Q: What does LDA+SOC give for a (100)-oriented film of Ir8Rh (about 8 Å thick ({110} on the underlying cubic axes))?
A: The work function is 5.29 eV.

Q: What does vdW-DF2 give for the (11-20) surface plane of HfNbWC3 (P3m1, No. 156) (4.7 Å film)?
A: The work function is 4.48 eV.

Q: What does HSE06 give for the (010) surface plane of MgSc5Se6 (C2/m, No. 12) (17.2 Å film)?
A: The work function is 3.01 eV.

Q: What does HISS give for the (10-10) surface plane of Hf3Au2CuAl3 (P-62m, No. 189) (17.5 Å film)?
A: The work function is 4.15 eV.

Q: What does HSE12 give for a (110)-oriented film of Ba2Zn (about 12 Å thick)?
A: The work function is 2.45 eV.

Task: estimate the HISS result for the (0001) surface plane of Pd3Te2 (R32, No. 155) (5.3 Å film).
Answer: work function 4.88 eV

Task: estimate the PBEsol result for the (100) surface of Mn2Fe3Ni2 (C2/m) (4.9 Å film) (remark: not the ground state).
Answer: work function 4.62 eV

Task: estimate the HISS result for the (10-10) surface of La2Fe3 (P-3m1) (7.0 Å film) (remark: doubtful).
Answer: work function 3.06 eV

Task: estimate the HSEsol result for the (110) surface plane of Hf5MnRh4 (P4/mmm, No. 123) (9.0 Å film).
Answer: work function 4.05 eV

Q: What does MS-B86bl give for the (11-20) surface plane of Mg2InN (P63/mmc, No. 194) (8.0 Å film)?
A: The work function is 3.67 eV.

Task: estimate the MGGAC result for a (110)-oriented film of Ba2MgAu (about 8 Å thick (on the ordered crystal's own axes)).
Answer: work function 2.33 eV

Q: What does HISS give for the (100) surface plane of WRh3 (Pmmn, No. 59) (8.6 Å film)?
A: The work function is 5.17 eV.

Task: estimate the HSE06 result for the (10-10) surface of CuPd6AuSn4 (P-3m1) (7.8 Å film).
Answer: work function 4.53 eV

Task: estimate the r²SCAN+rVV10 result for the (11-20) surface plane of K2MgCoH6 (P-3m1, No. 164) (5.7 Å film).
Answer: work function 2.58 eV

Task: estimate the PBEsol result for a (10-10)-oriented film of FePt2 (about 15 Å thick, with Os for the outermost Fe).
Answer: work function 5.04 eV

Q: What does HSE06 give for the (100) surface of Ta5Cr (Cmmm) (9.2 Å film)?
A: The work function is 4.86 eV.

Q: What does PBEsol give for the (100) surface plane of Mg2LaZn4 (I4/mmm, No. 139) (3.5 Å film)?
A: The work function is 4.01 eV.

Q: What does HISS give for the (11-20) surface of CaLaPt4In2 (P-6m2) (11.5 Å film)?
A: The work function is 3.74 eV.

Task: estimate the PBEsol result for the (100) surface plane of Ti2Zn5Si (Pbam, No. 55) (8.2 Å film).
Answer: work function 3.60 eV

Task: estimate the MS-B86bl result for a sheet of PtPdTe3Se (P3m1) (2 layers) (remark: doubtful).
Answer: work function 5.13 eV

Task: estimate the HSE06 result for the (110) surface of TaW2Mo4 (I4mm) (4.5 Å film).
Answer: work function 4.58 eV

Q: What does HSE06 give for the (11-20) surface plane of PtNi3Al6 (P3m1, No. 156) (4.1 Å film)?
A: The work function is 4.66 eV.

Q: What does r²SCAN give for the (110) surface plane of Zr2Pt2GaSb (I-42d, No. 122) (6.6 Å film)?
A: The work function is 4.02 eV.

Task: estimate the PBEsol result for the (110) surface plane of CrPt5 (P4/mmm, No. 123) (5.7 Å film) (remark: doubtful).
Answer: work function 5.49 eV

Q: What does PBEsol give for the (110) surface plane of Pt5PdCu4 (P4/mmm, No. 123) (3.9 Å film)?
A: The work function is 5.49 eV.

Q: What does r²SCAN give for the (110) surface plane of W3Mo2Ni (Amm2, No. 38) (7.8 Å film)?
A: The work function is 4.26 eV.

Q: What does vdW-DF-C09 give for the (100) surface plane of Sc5SnTe5 (C2/m, No. 12) (18.4 Å film)?
A: The work function is 3.68 eV.

Task: estimate the vdW-DF2 result for the (110) surface of La2AsTe (P4/mmm) (15.6 Å film).
Answer: work function 3.21 eV

Q: What does r²SCAN+D3(BJ)-ATM give for the (11-20) surface of Ti2AlC (R3m) (7.6 Å film)?
A: The work function is 3.05 eV.

Task: estimate the r²SCAN+SOC result for the (100) surface plane of Mg2LaZn2 (I4/mmm, No. 139) (6.5 Å film).
Answer: work function 3.30 eV

Task: estimate the r²SCAN result for the (010) surface plane of Y2PdCuAl4 (Amm2, No. 38) (8.5 Å film).
Answer: work function 3.98 eV

Q: What does HSEsol+SOC give for the (110) surface of Sc2HfCu (P4/mmm) (8.9 Å film)?
A: The work function is 3.20 eV.